DFT results

According to HSE06, the Y_Al–N_i complex in wurtzite AlN (in its lowest form at each charge) (remark: not checked against measurements) has a transition level above the valence band top at a hydrostatic volume change of -1.5% (0/-1) of 2.601 eV, a transition level above the valence band top at a hydrostatic volume change of +1.5% (0/-1) of 2.581 eV, a transition level above the valence band top at -2% biaxial strain in the (001) plane (0/-1) of 2.815 eV, a transition level above the valence band top at +2% biaxial strain in the (001) plane (0/-1) of 2.388 eV, a transition level above the valence band top at -1% strain under uniaxial stress along [100] in the most favourable orientation (0/-1) of 2.641 eV and a transition level above the valence band top at +1% strain under uniaxial stress along [100] in the most favourable orientation (0/-1) of 2.557 eV.
At the HSE06 level, the F_N–In_Ga complex in α-GaN (in its lowest form at each charge) (remark: not checked against measurements) shows a transition level above the valence band top at a hydrostatic volume change of -1.5% (+2/0) of 2.347 eV, a transition level above the valence band top at a hydrostatic volume change of +1.5% (+2/0) of 2.383 eV, a transition level above the valence band top at -2% biaxial strain in the (001) plane (+2/0) of 2.161 eV, a transition level above the valence band top at +2% biaxial strain in the (001) plane (+2/0) of 2.362 eV, a transition level above the valence band top at -1% strain under uniaxial stress along [100] in the most favourable orientation (+2/0) of 2.273 eV and a transition level above the valence band top at +1% strain under uniaxial stress along [100] in the most favourable orientation (+2/0) of 2.347 eV.
According to HSE06, the Zr_Si–Cu_i complex in α-quartz SiO2 in #154 (in its lowest form at each charge) (remark: the supercell may bias an open shell's anisotropy; not checked against measurements) has a transition level above the valence band top at a hydrostatic volume change of -1.5% (+2/+1) of 1.504 eV, a transition level above the valence band top at a hydrostatic volume change of +1.5% (+2/+1) of 1.412 eV, a transition level above the valence band top at -2% biaxial strain in the (001) plane (+2/+1) of 1.527 eV, a transition level above the valence band top at +2% biaxial strain in the (001) plane (+2/+1) of 1.373 eV, a transition level above the valence band top at -1% strain under uniaxial stress along [100] in the most favourable orientation (+2/+1) of 1.483 eV and a transition level above the valence band top at +1% strain under uniaxial stress along [100] in the most favourable orientation (+2/+1) of 1.477 eV.
At the HSE06 level, S on O's site next to Ta on Hf's site in monoclinic HfO2 in P21/c (in its lowest form at each charge) (remark: the supercell may bias an open shell's anisotropy; its two charges lie on unlike sites or axes; not checked against measurements) shows a transition level above the valence band top at a hydrostatic volume change of -1.5% (+1/0) of 4.355 eV, a transition level above the valence band top at a hydrostatic volume change of +1.5% (+1/0) of 4.290 eV, a transition level above the valence band top at -2% biaxial strain in the (001) plane (+1/0) of 4.463 eV, a transition level above the valence band top at +2% biaxial strain in the (001) plane (+1/0) of 4.221 eV, a transition level above the valence band top at -1% strain under uniaxial stress along [100] (+1/0) of 4.369 eV and a transition level above the valence band top at +1% strain under uniaxial stress along [100] (+1/0) of 4.261 eV.
According to HSE06, the Zn_Al–Zn_Al complex in alpha-Al2O3 (in its lowest form at each charge) (remark: the spin is unsure; the supercell may bias an open shell's anisotropy; its two charges lie on unlike sites or axes; not checked against measurements) has a transition level above the valence band top at a hydrostatic volume change of -1.5% (+1/0) of 0.594 eV, a transition level above the valence band top at a hydrostatic volume change of +1.5% (+1/0) of 0.536 eV, a transition level above the valence band top at -2% biaxial strain in the (001) plane (+1/0) of 0.551 eV, a transition level above the valence band top at +2% biaxial strain in the (001) plane (+1/0) of 0.399 eV, a transition level above the valence band top at -1% strain under uniaxial stress along [100] in the most favourable orientation (+1/0) of 0.552 eV and a transition level above the valence band top at +1% strain under uniaxial stress along [100] in the most favourable orientation (+1/0) of 0.535 eV.
At the HSE06 level, the P_Te–V_Zn complex in zincblende ZnTe (in its lowest form at each charge) (remark: the pair may not be bound; not checked against measurements) shows a transition level above the valence band top at a hydrostatic volume change of -1.5% (-2/-3) of 1.667 eV, a transition level above the valence band top at a hydrostatic volume change of +1.5% (-2/-3) of 1.712 eV, a transition level above the valence band top at -2% biaxial strain in the (001) plane in the most favourable orientation (-2/-3) of 1.605 eV, a transition level above the valence band top at +2% biaxial strain in the (001) plane in the most favourable orientation (-2/-3) of 1.619 eV, a transition level above the valence band top at -1% strain under uniaxial stress along [110] in the most favourable orientation (-2/-3) of 1.631 eV and a transition level above the valence band top at +1% strain under uniaxial stress along [110] in the most favourable orientation (-2/-3) of 1.668 eV.
At the HSE06 level, Al on Ge's site next to F on O's site in α-quartz GeO2 in P3121 (in its lowest form at each charge) (remark: the supercell may bias an open shell's anisotropy; its two charges lie on unlike sites or axes; not checked against measurements) shows a transition level above the valence band top at a hydrostatic volume change of -1.5% (+1/0) of 0.571 eV, a transition level above the valence band top at a hydrostatic volume change of +1.5% (+1/0) of 0.549 eV, a transition level above the valence band top at -2% biaxial strain in the (001) plane (+1/0) of 0.582 eV, a transition level above the valence band top at +2% biaxial strain in the (001) plane (+1/0) of 0.517 eV, a transition level above the valence band top at -1% strain under uniaxial stress along [100] in the most favourable orientation (+1/0) of 0.563 eV and a transition level above the valence band top at +1% strain under uniaxial stress along [100] in the most favourable orientation (+1/0) of 0.544 eV.
According to HSE06, the Mg_Al–Si_Al complex in rhombohedral perovskite LaAlO3 (in its lowest form at each charge) (remark: rough, as the host's stress is far from linear; the supercell may bias an open shell's anisotropy; not checked against measurements) has a transition level above the valence band top at a hydrostatic volume change of -1.5% (+2/+1) of 0.097 eV, a transition level above the valence band top at a hydrostatic volume change of +1.5% (+2/+1) of 0.145 eV, a transition level above the valence band top at +2% biaxial strain in the (001) plane (+2/+1) of 0.158 eV, a transition level above the valence band top at -1% strain under uniaxial stress along [100] in the most favourable orientation (+2/+1) of 0.022 eV and a transition level above the valence band top at +1% strain under uniaxial stress along [100] in the most favourable orientation (+2/+1) of 0.098 eV.
At the HSE06 level, Ag on Ga's site in zinc-blende GaAs in F-43m (in its lowest form at each charge) shows a transition level above the valence band top at a hydrostatic volume change of -1.5% (-1/-2) of 0.561 eV, a transition level above the valence band top at a hydrostatic volume change of +1.5% (-1/-2) of 0.538 eV, a transition level above the valence band top at -2% biaxial strain in the (001) plane in the most favourable orientation (-1/-2) of 0.552 eV, a transition level above the valence band top at +2% biaxial strain in the (001) plane in the most favourable orientation (-1/-2) of 0.492 eV, a transition level above the valence band top at -1% strain under uniaxial stress along [110] in the most favourable orientation (-1/-2) of 0.545 eV and a transition level above the valence band top at +1% strain under uniaxial stress along [110] in the most favourable orientation (-1/-2) of 0.535 eV.
At the HSE06 level, Zn on Si's site next to interstitial H in diamond cubic Si in Fd-3m (in its lowest form at each charge) shows a transition level above the valence band top at a hydrostatic volume change of -1.5% (0/-1) of 0.272 eV, a transition level above the valence band top at a hydrostatic volume change of +1.5% (0/-1) of 0.286 eV, a transition level above the valence band top at -1% strain under uniaxial stress along [110] in the most favourable orientation (0/-1) of 0.234 eV and a transition level above the valence band top at +1% strain under uniaxial stress along [110] in the most favourable orientation (0/-1) of 0.263 eV.
According to HSE06, N on O's site next to Zn on Ga's site in β-Ga2O3 in C2/m (in its lowest form at each charge) (remark: the pair may not be bound; the supercell may bias an open shell's anisotropy; its two charges lie on unlike sites or axes; not checked against measurements) has a transition level above the valence band top at a hydrostatic volume change of -1.5% (-1/-2) of 3.175 eV, a transition level above the valence band top at a hydrostatic volume change of +1.5% (-1/-2) of 3.070 eV, a transition level above the valence band top at -2% biaxial strain in the (001) plane (-1/-2) of 3.200 eV, a transition level above the valence band top at +2% biaxial strain in the (001) plane (-1/-2) of 2.970 eV, a transition level above the valence band top at -1% strain under uniaxial stress along [100] (-1/-2) of 3.140 eV and a transition level above the valence band top at +1% strain under uniaxial stress along [100] (-1/-2) of 3.102 eV.
According to HSE06, Al on Mg's site next to Li on Mg's site in MgO in Fm-3m (in its lowest form at each charge) (remark: the supercell may bias an open shell's anisotropy; not checked against measurements) has a transition level above the valence band top at a hydrostatic volume change of -1.5% (+1/0) of 0.039 eV, a transition level above the valence band top at a hydrostatic volume change of +1.5% (+1/0) of 0.080 eV, a transition level above the valence band top at +2% biaxial strain in the (001) plane in the most favourable orientation (+1/0) of 0.076 eV, a transition level above the valence band top at -1% strain under uniaxial stress along [110] in the most favourable orientation (+1/0) of 0.019 eV and a transition level above the valence band top at +1% strain under uniaxial stress along [110] in the most favourable orientation (+1/0) of 0.034 eV.
At the HSE06 level, the C_N–C_Si complex in β-Si3N4 in #176 (in its lowest form at each charge) (remark: the supercell may bias an open shell's anisotropy; its two charges lie on unlike sites or axes; not checked against measurements) shows a transition level above the valence band top at a hydrostatic volume change of -1.5% (0/-1) of 2.399 eV, a transition level above the valence band top at a hydrostatic volume change of +1.5% (0/-1) of 2.110 eV, a transition level above the valence band top at -2% biaxial strain in the (001) plane (0/-1) of 2.619 eV, a transition level above the valence band top at +2% biaxial strain in the (001) plane (0/-1) of 1.853 eV, a transition level above the valence band top at -1% strain under uniaxial stress along [100] in the most favourable orientation (0/-1) of 2.264 eV and a transition level above the valence band top at +1% strain under uniaxial stress along [100] in the most favourable orientation (0/-1) of 2.165 eV.
According to HSE06, the Ge_Zr–La_Zr complex in monoclinic ZrO2 in #14 (in its lowest form at each charge) (remark: the pair may not be bound; its two charges lie on unlike sites or axes; not checked against measurements) has a transition level above the valence band top at a hydrostatic volume change of -1.5% (-1/-3) of 4.357 eV, a transition level above the valence band top at a hydrostatic volume change of +1.5% (-1/-3) of 4.021 eV, a transition level above the valence band top at -2% biaxial strain in the (001) plane (-1/-3) of 4.497 eV, a transition level above the valence band top at +2% biaxial strain in the (001) plane (-1/-3) of 3.898 eV, a transition level above the valence band top at -1% strain under uniaxial stress along [100] (-1/-3) of 4.268 eV and a transition level above the valence band top at +1% strain under uniaxial stress along [100] (-1/-3) of 4.100 eV.
According to HSE06, the Sc_Hf–W_Hf complex in ordered Hf0.5Zr0.5O2 in #7 (an ordered alloy, in its lowest form at each charge) (remark: the supercell may bias an open shell's anisotropy; not checked against measurements) has a transition level above the valence band top at a hydrostatic volume change of -1.5% (0/-1) of 3.706 eV, a transition level above the valence band top at a hydrostatic volume change of +1.5% (0/-1) of 3.624 eV, a transition level above the valence band top at -2% biaxial strain in the (001) plane (0/-1) of 3.736 eV, a transition level above the valence band top at -1% strain under uniaxial stress along [100] (0/-1) of 3.638 eV and a transition level above the valence band top at +1% strain under uniaxial stress along [100] (0/-1) of 3.682 eV.
According to HSE06, F on O's site next to Hf on La's site in hexagonal La2O3 in P-3m1 (in its lowest form at each charge) (remark: the supercell may bias an open shell's anisotropy; unreliable, as a carrier is only weakly bound; not checked against measurements) has a transition level above the valence band top at a hydrostatic volume change of -1.5% (+1/-1) of 4.804 eV, a transition level above the valence band top at a hydrostatic volume change of +1.5% (+1/-1) of 4.763 eV, a transition level above the valence band top at +2% biaxial strain in the (001) plane (+1/-1) of 4.599 eV, a transition level above the valence band top at -1% strain under uniaxial stress along [100] in the most favourable orientation (+1/-1) of 4.756 eV and a transition level above the valence band top at +1% strain under uniaxial stress along [100] in the most favourable orientation (+1/-1) of 4.756 eV.